Simulation summary

Q: What does GGA-PBEsol give for Ni$_9$YLa$_2$ [R$\bar{3}$m, No. 166]?
A: The density of states within about 0.4 eV of the Fermi level is 0.964 states/eV per atom.

Q: What does r2SCAN+rVV10 give for HfSn$_3$SSe$_7$ [Cm, No. 8]?
A: The volume is 25.9 Å³ per atom.

Q: What does GGA-PBEsol give for Zn$_2$Ba [Imma, No. 74]?
A: The density of states within about 0.4 eV of the Fermi level is 0.673 states/eV per atom, the shear modulus (Hill average) is 10.52 GPa, the Young's modulus (Hill average) is 28.58 GPa, the Poisson's ratio (Hill average) is 0.359, the longitudinal speed of sound in a polycrystal is 2.801 km/s and the transverse speed of sound in a polycrystal is 1.314 km/s.

Task: estimate the GGA-PBEsol result for ordered LaZnIn$_{0.25}$Ga$_{0.75}$ [Pm, No. 6].
Answer: volume 22.3 Å³ per atom